Simulation summary

## OsAl in Pm-3m, unsupported (110) film with a thickness of 0.64 nm, made, 3-atomic-layer film with current flowing along [001] at 300 K
PBEsol on rescaled r2SCAN geometries results
remark: not checked against measurements
ballistic conductance per unit width for a Fermi level shift of -0.2 eV: 8.95 G₀/nm
ballistic conductance per unit width for a Fermi level shift of -0.1 eV: 8.92 G₀/nm
ballistic conductance per unit width for a Fermi level shift of +0.1 eV: 10.0 G₀/nm
ballistic conductance per unit width for a Fermi level shift of +0.2 eV: 7.93 G₀/nm

## Os (osmium) in P63/mmc, unsupported (0001) film with a thickness of 0.65 nm, made, thickness: 3 atomic layers, top-side adsorbate: ordered H at 7.7 atoms/nm², temperature: 300 K, transport direction: [1-100]
r2SCAN meta-GGA results
remark: not checked against measurements
width-normalized ballistic conductance: 11.0 G₀/nm
conductance per unit cross-section in the ballistic limit: 1.31 ×10¹⁵ S/m²
ballistic G/A as a fraction of the bulk value: 1.17
conductivity relative to bulk at the same constant relaxation time: 0.925
ballistic conductance normalized to the clean-film value in the same crystallographic direction: 0.906

## HfN (hafnium(III) nitride) in Fm-3m, unsupported (110) film with a thickness of 0.64 nm, made, 4-atomic-layer film with current flowing along [001] at 300 K
PBEsol on rescaled r2SCAN geometries results
remark: not checked against measurements; functionals differ widely on its moments; a lower magnetic state may have been missed
width-normalized ballistic conductance: 4.44 G₀/nm
conductance per unit cross-section in the ballistic limit: 0.542 ×10¹⁵ S/m²
ballistic G/A as a fraction of the bulk value: 0.503
conductivity relative to bulk at the same constant relaxation time: 0.271

## Ag in Fm-3m, free-standing 1.19 nm thick (111) film, 5 atomic layers, with 6.9 N atoms/nm² adsorbed in an ordered layer on the top face, 300 K, current along [1-21]
PBEsol on rescaled r2SCAN geometries results
remark: not checked against measurements; functionals differ widely on its moments
width-normalized ballistic conductance: 9.47 G₀/nm
conductance per unit cross-section in the ballistic limit: 0.627 ×10¹⁵ S/m²
ballistic G/A as a fraction of the bulk value: 0.708
conductivity relative to bulk at the same constant relaxation time: 0.388
ballistic conductance normalized to the clean-film value in the same crystallographic direction: 0.725